{"formula": "CoCp2 adsorbed on bare θ-TaN(0001), ending in Ta", "case": "coverage 1.12 per nm², intact", "xc": "r2SCAN+rVV10", "remark": "partly dissociated, with a bond stretched by over 18%; the surface is metastable, as it has a lower form", "total Bader charge summed over the adsorbate atoms, net of nuclear charge [e]": -4.16, "ΔWF on adsorption [eV]": -1.97, "absolute value of the Hirshfeld magnetic moment on the adsorbate [Bohr magnetons]": 1.68}
{"formula": "Ta2C", "sg": "P-3m1", "case": "Fe migration by the interstitial mechanism", "xc": "DFT (r2SCAN)", "Bader charge on Fe at the saddle point [e]": -0.57, "local magnetic moment on Fe in the transition state [Bohr magnetons]": 0.77, "relaxation volume at the saddle point [Å^3]": 16.1, "shortest Fe-C interatomic distance at the saddle point [Å]": 1.88, "shortest Fe-Ta interatomic distance at the saddle point [Å]": 2.04}